Simulation summary

According to PET-OMat-S (machine-learned potential), VRbBr6 [#216] has a polycrystalline P-wave velocity of 1.464 km/s, a transverse sound velocity v_t of the polycrystalline aggregate of 0.655 km/s and a Debye temperature derived from elastic moduli of 65.71 K.
According to vdW-DF-C09, Al8PtIrFe6 [#139] (remark: doubtful) has a magnetic moment of 0.19 μ_B/atom.
At the PBEsol level, CdAuKS2 [#13] (uniaxial [100] strain of +0.5%) shows a theoretical lowest direct band-gap energy E_dir of 2.377 eV.
According to MACE-MPA-0 (machine-learned potential), NiSc2Li [#123] (remark: without LO-TO splitting) has a highest Γ-point phonon frequency of 238 cm⁻¹.
According to HSE06, Ga7PAs4Sb2 [#160] has a mean atomic volume of 24.2 Å^3/atom.
At the SevenNet-0 (machine-learned potential) level, Pt2Cu4Al9 [P-3m1] shows an isotropic shear modulus μ (Hill approximation) of 23.88 GPa, a Hill Young's modulus E_H of 67.09 GPa, a c11 of 152.2 GPa, a c12 of 104.0 GPa, a c13 of 90.47 GPa and a c33 of 187.2 GPa.
At the GLLB-SC level, ordered W0.5Mo0.5Se0.25Te1.75 [#156] (uniaxial [1-100] strain of +1%) shows an electron effective mass of 0.71 m0.
At the PBEsol level, Ti3Co2PtSi3 [Cm] shows a theoretical bandgap of 0.00 eV.